Computed values

Q: What does r²SCAN+U give for Cu2GeSiO6 (Pmma)?
A: The magnetic moment is 0.00 μB per atom.

Q: What does r²SCAN+rVV10 give for Ag2MnSe3S (P21)?
A: The magnetic moment is 0.00 μB per atom.

Q: What does r2SCAN give for Y2ThFe4Rh2Ge2Si4 (I4/mmm)?
A: The magnetic moment is 0.70 μB per atom.

Q: What does r2SCAN give for Mn2IrSi (I-4m2)?
A: The magnetic moment is 0.00 μB per atom.